rutile SnO$_2$ (P4$_2$/mnm), Ga substituting for Sn ($\mathrm{Ga_{Sn}}$), defects of charge -1 at 1×10²⁰ cm⁻³, no scattering by free electrons or holes, mean over crystal directions | PBEsol (partly with r2SCAN force constants) + T-matrix and Boltzmann transport (remark: the same calculation in r2SCAN missed its lab check on dopants that give free carriers) | lattice thermal conductivity at 300 K (with only the defect's mass change) 36.0 W/(m K)
cubic BN (F$\bar{4}$3m), Cu interstitial defect ($\mathrm{Cu_{i}}$), defect charge +1, concentration 1e20 cm⁻³, carrier-phonon scattering not included | r2SCAN + T-matrix and Boltzmann transport (remark: this method missed its lab check on dopants that give free carriers; the defect's scattering is probably a little low; may not be converged in the phonon mesh) | lattice thermal conductivity at 300 K (free paths limited by boundaries to 20 nm) 50.8 W/(m K) | lattice thermal conductivity at 300 K (free paths limited by boundaries to 100 nm) 110 W/(m K) | lattice thermal conductivity at 300 K (free paths limited by boundaries to 1000 nm) 169 W/(m K)